crystal	case	method	remark	result
CO on fluorinated monoclinic HfO2(-111) with 18.3 F/nm²	non-dissociative adsorption, θ = 0.76 nm⁻²	r2SCAN+rVV10	the surface is metastable, as it has a lower form	shortest adsorbate–surface C–Hf distance 2.65 Å; largest change in C-O bond length on adsorption -0.007 Å
CH3NCH2 adsorbed on Hf/N-terminated HfN(100)	-	rev-vdW-DF2	the program warned about an electronic state	shortest C-Hf distance (adsorbate C, surface Hf) 2.36 Å; shortest N-Hf distance (adsorbate N, surface Hf) 2.04 Å; longest intra-adsorbate C-H bond length 1.12 Å; longest intra-adsorbate C-N bond length 1.47 Å